Simulation summary

[DFT-r2SCAN] CoAg6Al2(001) slab (I4/mmm, No. 139): surface energy = 0.96 J/m2
[DFT-r2SCAN] Nb2W7C8O2 (R3m), (01-12) surface (remark: perhaps lowered by a distortion): surface energy = 3.11 J/m2
[DFT-r2SCAN] Mg2Cu3Ge(0001) slab (P63/mmc, No. 194): surface energy = 1.35 J/m2
[DFT-r2SCAN] In8Ge7O24(CO4) (Pm, No. 6), (110) surface plane: surface energy = 1.09 J/m2
[DFT-r2SCAN] Pt2In3(01-13) slab (P-3m1, No. 164): surface energy = 0.88 J/m2
[r2SCAN+rVV10] Pb9TiO11(110) slab (P4, No. 75): surface energy = 0.65 J/m2
[r2SCAN+rVV10] needle-like SrHfSe3(100) slab (Pnma, No. 62): surface energy = 0.70 J/m2
[DFT-r2SCAN] CaBiZnVO6(001) slab (P21, No. 4) (remark: perhaps lowered by a distortion): surface energy = 0.58 J/m2
[r2SCAN+rVV10] Pd3Pb3Bi4 (I4/m), (001) surface: surface energy = 0.70 J/m2
[DFT-r2SCAN] SrLaZnNbO6(11-2) slab (P21, No. 4): surface energy = 1.17 J/m2
[DFT-r2SCAN] Ba16HfOsW6O40(001) slab (P1, No. 1): surface energy = 0.50 J/m2
[DFT-r2SCAN] Ba5Nb2O9(O2) (C2/c, No. 15), (001) surface plane (remark: may be polar): surface energy = 1.12 J/m2
[r2SCAN+rVV10] K2Br(10-12) slab (P63/mmc, No. 194): surface energy = 0.20 J/m2
[DFT-r2SCAN] Na2Ti2O5(010) slab (Ima2, No. 46): surface energy = 1.05 J/m2
[DFT-r2SCAN] InSbSe(01-15) slab (P3m1, No. 156) (remark: perhaps lowered by a distortion): surface energy = 0.44 J/m2
[DFT-r2SCAN] MgWO4(010) slab (C2/m, No. 12): surface energy = 0.43 J/m2
[DFT-r2SCAN] HfV2 (P63/mmc), (10-10) surface: surface energy = 2.07 J/m2
[DFT-r2SCAN] Co4Sc3GaCr4O16(110) slab (P2, No. 3) (remark: may be polar): surface energy = 1.48 J/m2
[DFT-r2SCAN] Ac3InN (Pm-3m), (211) surface (remark: perhaps lowered by a distortion): surface energy = 0.80 J/m2
[DFT-r2SCAN] Ba3AgWO6F(001) slab (P21, No. 4): surface energy = 0.43 J/m2
[DFT-r2SCAN] Hf2Ti6N7(100) slab (Fm-3m, No. 225): surface energy = 1.63 J/m2
[DFT-r2SCAN] LiTiTa3N5(021) slab (Pmm2, No. 25): surface energy = 2.34 J/m2
[DFT-r2SCAN] K2Ir2Pt2GaAs3(010) slab (C2, No. 5): surface energy = 0.34 J/m2
[DFT-r2SCAN] AlSi4C4N(010) slab (Cmc21, No. 36): surface energy = 2.46 J/m2
[DFT-r2SCAN] VRu3Ir2 (Cmcm), (010) surface: surface energy = 2.95 J/m2
[DFT-r2SCAN] YZrRe3Ir (P63mc), (10-11) surface: surface energy = 2.68 J/m2
[DFT-r2SCAN] La4O4TeSe(103) slab (P4/mmm, No. 123): surface energy = 0.69 J/m2
[DFT-r2SCAN] GdAl3(221) slab (Pm-3m, No. 221): surface energy = 1.14 J/m2
[r2SCAN+rVV10] SrC2-II(10-1) slab (C2/c, No. 15): surface energy = 0.52 J/m2
[DFT-PBEsol] Ta7WSi16(10-10) slab (P3121, No. 152): surface energy = 2.53 J/m2
[DFT-r2SCAN] Fe8Ga(01-12) slab (P-3m1, No. 164): surface energy = 2.36 J/m2
[DFT-r2SCAN] CuSiP2 (I-42d), (211) surface: surface energy = 0.95 J/m2